Computed values

| formula | space group | method | remark | highest phonon wavenumber at q = 0 (without LO–TO splitting) [1/cm] |
|---|---|---|---|---|
| C8H10N4O2 | P21/c | r2SCAN+rVV10 | without LO-TO splitting | 3580 |
| Sr8V6O19 | C2 | r2SCAN+U | without LO-TO splitting | 875 |
| Mg(OTf)2 | R-3 | r2SCAN+rVV10 | without LO-TO splitting | 1248 |
| Ca3GaN3 | P63/m | DFT-r2SCAN | without LO-TO splitting | 632 |
| SrTeSe3 | Pnma | r2SCAN+rVV10 | has imaginary modes; without LO-TO splitting | 212 |
| LaCoTeO6 | P312 | r2SCAN+U | without LO-TO splitting | 721 |
| CuPdO2 | Pmna | DFT-r2SCAN | without LO-TO splitting | 632 |
| Ti5Sn3 | P63/mcm | DFT-r2SCAN | without LO-TO splitting | 322 |
| MnAlW2O8 | Pc | r2SCAN+U | without LO-TO splitting | 871 |
| Cs(NH3)NH2 | Pnma | DFT-r2SCAN | without LO-TO splitting | 3510 |
| cotunnite-type calcium dihydride | - | DFT-r2SCAN | without LO-TO splitting | 1168 |
| Cu2ZrSeS2 | C2/m | DFT-r2SCAN | without LO-TO splitting | 362 |